orthorhombic CrB(010)/rhombohedral InGaZnO₄(112̄0)
functional: r²SCAN+rVV10
remark: this method failed a lab check: work of separation
work of separation: 2.29 J/m²